Computed values

| compound | case | method | ⟨Z*⟩ of Ti [e] | ⟨Z*⟩ of Hf [e] | ⟨Z*⟩ of O [e] |
|---|---|---|---|---|---|
| P21/c HfO₂ with 6.25% of the cations replaced by Ti | epitaxially strained to the (001) plane of the polar phase at +2% biaxial strain, in its own lowest-energy orientation, single Hf₃₀Ti₂O₆₄ SQS | r2SCAN+rVV10 | 5.09 | 5.16 | -2.58 |